Simulation summary

- CsCaAs [P4/nmm]: evGW0@r2SCAN calculated energy gap 2.6 eV